## Y2Co2Ga (Immm)
DFT (r2SCAN) results
net magnetization: 0.48 Bohr magnetons per atom

## SrAuF6 (P-1)
DFT (r2SCAN) results
net magnetization: 0.00 Bohr magnetons per atom

## NaSc2I6 (P-31c)
r2SCAN+rVV10 results
net magnetization: 0.00 Bohr magnetons per atom

## KCrHfS4 (Pm)
DFT (r2SCAN) results
net magnetization: 0.00 Bohr magnetons per atom

## Ta2FeRu5B2 (P4/mbm)
DFT (r2SCAN) results
net magnetization: 0.00 Bohr magnetons per atom

## YPuO2Te (I4mm)
DFT (r2SCAN) results
net magnetization: 1.00 Bohr magnetons per atom

## RbAgYBr6 (C2)
r2SCAN+rVV10 results
net magnetization: 0.00 Bohr magnetons per atom

## LiAgPdF5 (C2/c)
DFT (r2SCAN) results
net magnetization: 0.00 Bohr magnetons per atom